According to r2SCAN, NaHg2F7 (P1) (remark: the magnetic order is undecided) has a magnetic moment of 0.08 μB per atom.
According to r2SCAN+rVV10, TlY5Se8 (I-4) has a magnetic moment of 0.00 μB per atom.
At the r2SCAN level, gamma-UNa2F6 shows a magnetic moment of 0.00 μB per atom.
According to r2SCAN+U+rVV10, WCl3 (P63/mcm) has a magnetic moment of 0.00 μB per atom.
At the r2SCAN+rVV10 level, MnLi2O2 (C2) shows a magnetic moment of 0.00 μB per atom.
At the PBE level, Co2BaN2 (I4/mcm) shows a magnetic moment of 0.00 μB per atom.
At the r2SCANh level, WMoF6 (P4/mmm) shows a magnetic moment of 0.00 μB per atom.
According to r2SCAN+rVV10, CsSbP2O8 (P-3) has a magnetic moment of 0.00 μB per atom.
At the r2SCAN level, Cd3Fe(SO4)4 (Pm) (remark: the magnetic order is undecided) shows a magnetic moment of 0.17 μB per atom.
At the r2SCAN level, Mn2ZnGe (I4/mmm) shows a magnetic moment of 0.00 μB per atom.
At the r2SCAN+U level, MnFeF6 (I4/mmm) shows a magnetic moment of 0.00 μB per atom.
According to r2SCAN, K3Ti4F18 (R3) (remark: the magnetic order is undecided) has a magnetic moment of 0.04 μB per atom.
At the r2SCAN+rVV10 level, As2TeS2 (Cm) shows a magnetic moment of 0.00 μB per atom.
According to r2SCAN, RhCuF6 (R-3) has a magnetic moment of 0.25 μB per atom.
According to r2SCAN+rVV10, AuTeBr7 (P-1) has a magnetic moment of 0.00 μB per atom.
At the r2SCAN level, TlCrS2 (R3m) (remark: the magnetic order is undecided) shows a magnetic moment of 0.75 μB per atom. When TlCrS2 (phase not stated) is measured, the saturation moment per atom is 0.497 μB (powder, 3 K).
According to r2SCAN, SrPt4Ge4 (P42/nmc) has a magnetic moment of 0.00 μB per atom.
According to r2SCAN, Li2SiN2 (P212121) has a magnetic moment of 0.00 μB per atom.
According to r2SCAN+rVV10, CoI2 (I-42d) has a magnetic moment of 0.00 μB per atom.
According to r2SCAN+D4, As2TeSeS (P1) has a magnetic moment of 0.00 μB per atom.
According to r2SCAN+D4, ordered AuTe0.5S0.5 (Cm) has a magnetic moment of 0.00 μB per atom.
According to r2SCAN, MnNiRuSb (F-43m) has a magnetic moment of 1.30 μB per atom.
At the r2SCAN level, Al4GaCoZr (Pmm2) shows a magnetic moment of 0.00 μB per atom.
At the r2SCAN+rVV10 level, Sr3Ge2O4Se3 (R3m) shows a magnetic moment of 0.00 μB per atom.